Compound; Case; Theory; Remark; Reactive chemisorption energy, gas-phase reference (negative = exothermic) [eV]
Br2 adsorbed on bare monoclinic ZrO2(-111); coverage 0.75 per nm², reacted: split into Br (on Zr) and Br (on O and Zr), 1 Br-Br bond opened; rev-vdW-DF2//r²SCAN+rVV10; "not checked against measurements; other products may be lower"; -0.88
ClF3 + bare wurtzite ZnO(10-10) system; coverage 0.75 per nm², reacted: split into F2Cl (on O and Zn) and F (on Zn), 1 Cl-F bond opened; HSE06-D3//r²SCAN+rVV10; "not checked against measurements; other products may be lower"; -2.84
Si2H6 on the bare (110) surface of rutile TiO2; coverage 0.87 per nm², reacted: split into 2 × SiH3 (on O), 1 Si-Si bond opened; r²SCAN+rVV10; "not checked against measurements; electrons probably enter the slab's conduction band, so it's sensitive to the cell and method; depends on the slab's thickness; other products may be lower"; -2.58
atomic N adsorbed on GaN(0001), with H on three in four of the top Ga atoms; coverage 0.95 per nm², reacted: NH2 (with H2 from the surface, on Ga); HSE06-D3//r²SCAN+rVV10; "not checked against measurements; the slab has an unscreened polarization field; other products may be lower"; -4.96
W(NtBu)2(NMe2)2 adsorbed on bare AlN(10-10); coverage 0.59 per nm², reacted: split into WC10H24N3 (on Al and N) and C2H6N (on Al), 1 W-N bond opened; r²SCAN+rVV10; "not checked against measurements; other products may be lower"; -5.21